| Crystal | System | Functional | Remark | Result |
|---|---|---|---|---|
| reconstructed fluorinated monoclinic HfO$_{2}$($\bar{1}$11) surface bearing F, after replacement of 4.6 O atoms per nm² with 2 F each | in-plane supercell area: 1.31 nm2 | r2SCAN+rVV10 | a rebuilt layer, which a real surface needn't reach | ⟨q$_{Bader}$⟩ before modification, surface Hf sites taking up 1 added F 2.76 e; q_Hf from Bader analysis, averaged over surface Hf with 1 bonded added F, after modification 2.79 e; ⟨d⟩ before modification (intact back bonds to F and O, surface Hf receiving 1 added F) 2.139 Å; mean back-bond length after the modification step for surface hafnium bearing 1 added F (intact bonds to fluorine and oxygen only) 2.130 Å |
| rearranged model of OH-containing a-InGaZnO$_{4}$ with HF adsorbed at an areal density of 5.2 nm⁻² | in-plane supercell area: 1.16 nm2 | r2SCAN+rVV10 | a rebuilt layer, which a real surface needn't reach; one patch of a glass that a learned potential made | ⟨q$_{Bader}$⟩ before modification, surface O sites taking up 1 added H -1.26 e; q_O from Bader analysis, averaged over surface O with 1 bonded added H, after modification -1.27 e; mean length of the intact back bonds to Ga, In, Zn before the modification (surface O bonded to 1 H of the added atoms) 1.969 Å; mean length of the intact back bonds to Ga, In, Zn after the modification (surface O bonded to 1 H of the added atoms) 2.061 Å |